In3Al3Ru4Mn2 [#139] by HISS => net spin moment 0.73 μ_B/atom
AlGa2NAs2 [#8] by GGA-PBEsol => DOS within ~0.2 eV of E_F 0.035 states/eV per atom, VRH shear modulus G 50.41 GPa, Hill-averaged Young's modulus 127.5 GPa, Poisson's ratio (Voigt–Reuss–Hill average) 0.265, longitudinal acoustic velocity (polycrystalline average) 5.598 km s⁻¹, speed of sound (shear waves, polycrystal) 3.167 km s⁻¹